{"formula": "hydroxylated α-cristobalite SiO2(101) (single silanols, 4.9 OH/nm²)", "case": "gain peak (mostly the Si-H stretch of SiH bonded to two N and O) in the infrared difference spectrum (after less before, reacting groups only, field normal to the surface, 20 cm-1 line width) of the step Hf-O-H* + SiH(NMe2)3 → Hf-O-SiH(NMe2)2* + HNMe2 (earlier: HfCl4 binds at O-H and loses Cl as HCl, then H2O replaces the grafted group's Cl with OH, releasing HCl (three times)), 1.6 nm² surface cell", "xc": "r2SCAN+rVV10", "remark": "not checked against measurements; the product may have lower forms", "integrated absorption intensity A gained per cell, as for one IR line of equal height [km/mol]": 55}